Calculated properties

[PBE] monoclinic PdNiSiGe in No. 4, SL with (m, n) = (2, 2): density of states within about 0.4 eV of the Fermi energy = 0.331 states/eV per atom
[LAK] tetragonal WSi2 in No. 139: density of states within about 0.4 eV of the Fermi energy = 0.088 states/eV per atom